Calculated properties

We ran DFT-r2SCAN on an O atom (bonded to 2 In, 1 Ga and 1 Zn; 2.79 Å from the defect) at an O vacancy holding two H (charge +2; as one H on metal and a hydroxyl; the missing O was bonded to 2 In and 2 Zn; nearest metals Zn at 1.7 Å, Zn at 1.9 Å, In at 2.9 Å, In at 3.4 Å and Ga at 3.5 Å) in amorphous InGaZnO4 generated with a cooling rate of 270 K/ps (remark: such values missed their lab check; a learned potential made the glass; includes a lasting rearrangement of the glass) and found that its ¹⁷O quadrupole coupling constant (C_Q) is 1.98 MHz and its EFG asymmetry parameter η is 0.67.